r²SCAN predicts that K-phase YSiO2N (space group C2/c) has a calculated volume deformation potential of the minimum direct band gap of -0.81 eV and a bulk modulus of 116 GPa.
r2SCAN+U+rVV10 gives AgMnCl4 (space group C2/c) a hole DOS mass m<sub>dh</sub> of 2.7 mₑ, a VB effective density of states at room temperature of 1.1e+20 cm⁻³ and a splitting between the top valence band and the next same-spin band of 0.02 eV.